Computed values

| crystal | space group | functional | remark | enthalpy of formation [eV/atom] |
|---|---|---|---|---|
| La2Cr4Si3GeC2 | I4mm | rev-vdW-DF2 | doubtful: it includes the strain energy of another functional's geometry | -0.42 |
| InGaAl3Sb5 | Imm2 | r2SCAN | - | -0.25 |
| K3Sc3Se2STe3 | Cm | PET-MAD-S 1.6 (machine-learned potential) | - | -1.72 |
| PtRh5 | P-62m | PET-OMat-S (machine-learned potential) | - | 0.04 |
| CsSiSe3 | P-1 | PET-MAD-S 1.6+D3(BJ) (machine-learned potential) | - | -0.87 |
| CaCuCN | P4/nmm | MACE-MPA-0 (machine-learned potential) | - | -0.42 |
| CsIrTe2 | P63/mmc | MACE-MPA-0+D3(BJ) (machine-learned potential) | - | -0.46 |
| MgZnSi2Sb4 | I-4 | LDA | - | 0.02 |
| NaLiMgTe2 | P3m1 | PET-MAD-S 1.6 (machine-learned potential) | - | -1.16 |
| PbSiO4 | Cmmm | N12 | - | -1.56 |
| Mg2SiGeAs4 | I-4 | SG4 | - | -0.21 |
| CrBiO4 | C2/c | LDA | doubtful: it includes the strain energy of another functional's geometry | -1.74 |
| CrAgTe4 | P2/m | LDA | not the ground state; doubtful: it includes the strain energy of another functional's geometry | 0.04 |
| SrCd2O3 | P-3m1 | optPBE-vdW | - | -1.79 |
| LaAuSe2 | C2/m | LDA | - | -1.12 |
| ZrNb5C6 | P4/mmm | r2SCAN | - | -0.75 |